Simulation summary

Q: What does GGA-PBEsol give for NaAcSeTe (R3m)?
A: The lowest optical phonon frequency at Γ (imaginary shown as negative) is 84.10 cm-1, the orientationally averaged electronic relative permittivity ε_r,∞ is 6.401, the static refractive index n(0) averaged over directions is 2.530 and the extraordinary minus ordinary refractive index is -0.258.

Task: estimate the rVV10 result for alpha-nitrogen dioxide.
Answer: lowest optical phonon frequency at Γ (imaginary shown as negative) 56.25 cm-1

Q: What does r2SCAN meta-GGA give for dhcp palladium?
A: The lowest optical phonon frequency at Γ (imaginary shown as negative) is 49.09 cm-1.

Q: What does PET-MAD-S 1.6+D3(BJ) (machine-learned potential) give for CdZn3Se2Te2 (Cm) (+3.6% (001) biaxial strain)?
A: The lowest optical phonon frequency at Γ (imaginary shown as negative) is 42.90 cm-1.

Q: What does PET-MAD-S 1.6 (machine-learned potential) give for Nb6WAl (Cmmm)?
A: The lowest optical phonon frequency at Γ (imaginary shown as negative) is 86.68 cm-1.

Q: What does HSE06 hybrid DFT give for Ta3Rh (Fm-3m)?
A: The lowest optical phonon frequency at Γ (imaginary shown as negative) is 154.4 cm-1.

Q: What does PET-OMat-S (machine-learned potential) give for Cd2HgSnS4 (Pmm2)?
A: The lowest optical phonon frequency at Γ (imaginary shown as negative) is 22.79 cm-1.

Task: estimate the r2SCAN meta-GGA result for VNi (P4/mmm).
Answer: lowest optical phonon frequency at Γ (imaginary shown as negative) 207.2 cm-1